{"compound": "Pd-Cu-Zn compound Pd8CuZn2", "space_group": "C2/m", "method": "DFT (r2SCAN)", "mean Bader charge (Pd) [e]": -0.17, "mean Bader charge (Cu) [e]": 0.28, "mean Bader charge (Zn) [e]": 0.55}
{"compound": "6H-perovskite Ba3ZrIr2O9", "method": "DFT (r2SCAN)", "electrons per atom (filled shells, O 2p)": 5.0, "band centre from the Fermi level (filled shells, O 2p) [eV]": -3.94}
{"compound": "copper cobalt platinum sulfide CuCoPtS4", "space_group": "Imma", "method": "DFT (r2SCAN)", "electrons per atom (filled shells, Cu 3d)": 9.7, "band centre from the valence band top (filled shells, Cu 3d) [eV]": -2.25, "electrons per atom (filled shells, Co 3d)": 7.6, "band centre from the valence band top (filled shells, Co 3d) [eV]": -1.92, "electrons per atom (filled shells, Pt 5d)": 8.2, "band centre from the valence band top (filled shells, Pt 5d) [eV]": -4.47}
{"compound": "ordered Cu3In0.5Al0.5", "space_group": "Pmm2", "method": "DFT (r2SCAN)", "plasma frequency [eV]": 8.02, "rms Fermi velocity [×10⁵ m/s]": 10.1, "resistivity times mean free path [×10⁻¹⁶ Ω m²]": 8.07, "lowest plasma frequency [eV]": 7.44, "highest plasma frequency [eV]": 8.71, "resistivity times mean free path along best axis [×10⁻¹⁶ Ω m²]": 7.26}